Compound & Symmetry & Case & Functional & Remark & Result \\
\hline
MgIn2SiO6 & R-3, no. 148 & on the lattice of MgY2SiO6 & TASK & - & computed bandgap energy 3.56 eV \\
Hf3Rh2PtAl3 & P-62m, no. 189 & - & SevenNet-0 (machine-learned potential) & doubtful: it relaxed to a cell whose proportions differ from the given one's by over 8% & elastic constant C44 44.62 GPa; Poisson's ratio (Voigt–Reuss–Hill average) 0.410; longitudinal acoustic velocity (polycrystalline average) 4.257 km s⁻¹; S-wave velocity of the polycrystalline material 1.661 km s⁻¹; Debye temperature ΘD from the average sound velocity 217.8 K \\
IrIn2BiO8 & Cmmm, no. 65 & - & TM & - & D(E) averaged from about 0.4 eV below to about 0.4 eV above EF 0.180 states/eV per atom; spin polarisation of the electronic states near the Fermi level 25.24 %; highest spin magnetic moment among all atomic sites 1.048 Bohr magnetons \\
L12 CrPd3 & - & +1.6% biaxial strain in the (001) plane, other dimensions held & DFT-r2SCAN & - & average distance from each atom to its closest neighbor 2.776 Å; shortest Cr nearest-neighbour distance 2.776 Å; distance from chromium to the furthest atom in its first coordination sphere 2.798 Å \\
Cu3AgCd2Si2Te8 & C2, no. 5 & - & OFR2 & doubtful: it includes the strain energy of another functional's geometry & ΔEf -0.17 eV/atom \\
CaFe5 & P6/mmm, no. 191 & - & DFT-PBEsol & - & volume per atom 13.6 Å^3/atom \\
Cr4CoNiB4 & Pmmm, no. 47 & -2% biaxial strain in the (100) plane & OFR2 & - & computed bandgap energy 0.00 eV \\
Ti3Sn5 & Pmmm, no. 47 & on the lattice of Ti3In5 & DFT-r2SCAN & - & D(E) averaged from about 0.2 eV below to about 0.2 eV above EF 0.776 states/eV per atom \\
RuPt4Ni3 & I4/mmm, no. 139 & - & BEEF-vdW & - & D(E) averaged from about 0.2 eV below to about 0.2 eV above EF 1.616 states/eV per atom; spin polarisation of the electronic states near the Fermi level -42.07 %; highest spin magnetic moment among all atomic sites 0.702 Bohr magnetons \\
CaZrN2 & R-3m, no. 166 & - & DFT-PBEsol & - & ΔEf -1.66 eV/atom \\
Ca5PdCu4 & P4/mmm, no. 123 & on the lattice of Ca5PdAg4 & DFT-PBEsol & - & D(E) averaged from about 0.2 eV below to about 0.2 eV above EF 0.626 states/eV per atom \\
Hf2TiSiO8 & P2/m, no. 10 & - & DFT-r2SCAN & - & computed bandgap energy 2.52 eV \\